Calculations on V_O near the SiO2/4H-SiC(11-20) interface (0.0 Å into the amorphous SiO2 from interface 1, total charge 0, reaction: Si-Si + H2 → Si-H + H-Si) with HSE06 + transition-state theory with a kT/h prefactor (remark: one path at one site in one model; may include a change elsewhere in the stack; not checked against measurements) yield a common logarithm of the zero-point-corrected back-reaction rate in s⁻¹ at 125 °C of -9.2 and a common logarithm of the zero-point-corrected back-reaction rate in s⁻¹ at 400 °C of 0.1.

Calculations on trivalent Si center back-bonded to two Si atoms and one O atom near the Si(001)/HfO2 interface (0.4 Å into the Si from interface 1, the upper (001) face of Si against HfO2, total charge 0, reaction: Si• + HF → Si-F + H) with RPBE + transition-state theory with a kT/h prefactor (remark: one path at one site in one model; the released atom ends up bonded, not free; an end point may not be fully relaxed; more than one step, with one saddle converged; not checked against measurements) yield a common logarithm of the zero-point-corrected back-reaction rate in s⁻¹ at 125 °C of -4.2 and a common logarithm of the zero-point-corrected back-reaction rate in s⁻¹ at 400 °C of 3.0.